At the SevenNet-0 (machine-learned potential) level, CuCrTe2 in R-3m, no. 166 (under 4 GPa) shows a cell volume per atom of 24 Å3/atom. According to DFT (PBEsol), BaPt3Cu2 in P6/mmm (+1.2% uniaxial strain along [0001]) has a cell volume per atom of 18 Å3/atom. According to HSE06 hybrid DFT, Be2SnPbPAs3 in P1, no. 1 has a cell volume per atom of 22 Å3/atom. According to MACE-MPA-0 (machine-learned potential), Li2Ba2BiSb in Imma (+1% biaxial strain in the (001) plane) has a cell volume per atom of 32 Å3/atom.